Simulation summary

With r2SCAN+rVV10, we obtain for the band of the bend of CH bonded to two C and Hf (the 2nd highest in wavenumber of 6 such; one mode per cell) at the reacting site before the step O-H* + (O)2Hf(C5H5)(NMe2)* → (O)3Hf(C5H5)* + HNMe2 (earlier: HfCp(NMe2)3 binds at O-H and loses NMe2 as HNMe2, then the grafted group loses NMe2 as HNMe2 to another O-H) on amorphous SiO2 with 4.1 OH per nm² (1.5 nm² cell) (remark: such values missed their lab check in r2SCAN+rVV10; one small patch, and a learned potential made the glass) a harmonic wavenumber of 1280 cm-1 and a harmonic wavenumber with D in place of H of 1004 cm-1.